DFT results

We ran DFT (r2SCAN) on LiBC (P63/mmc) (carriers: holes, per-atom: 0.1) and found that its superconducting T$_{c}$ at 0.1 holes/atom (r2SCAN) is 43.3 K, its superconducting T$_{c}$ from an anisotropic r2SCAN calculation at a hole concentration of 0.1 per atom is 82.1 K, its r2SCAN electron-phonon coupling constant λ at a doping of 0.1 holes per atom is 0.90 and its logarithmic average phonon frequency ω$_{log}$ at 0.1 holes per atom in r2SCAN is 63.3 meV. When InGaAsP (I2$_{1}$2$_{1}$2$_{1}$) (carriers: holes, per-atom: 0.1) is calculated with DFT (r2SCAN), the superconducting T$_{c}$ at 0.1 holes/atom (r2SCAN) is 0.1 K, the superconducting T$_{c}$ from an anisotropic r2SCAN calculation at a hole concentration of 0.1 per atom is 0.1 K, the r2SCAN electron-phonon coupling constant λ at a doping of 0.1 holes per atom is 0.32 and the logarithmic average phonon frequency ω$_{log}$ at 0.1 holes per atom in r2SCAN is 15.0 meV. When MgTe (F$\bar{4}$3m) (carriers: holes, per-atom: 0.1) is calculated with DFT (r2SCAN), the superconducting T$_{c}$ at 0.1 holes/atom (r2SCAN) is 1.4 K, the superconducting T$_{c}$ from an anisotropic r2SCAN calculation at a hole concentration of 0.1 per atom is 1.4 K, the r2SCAN electron-phonon coupling constant λ at a doping of 0.1 holes per atom is 0.84 and the logarithmic average phonon frequency ω$_{log}$ at 0.1 holes per atom in r2SCAN is 2.8 meV.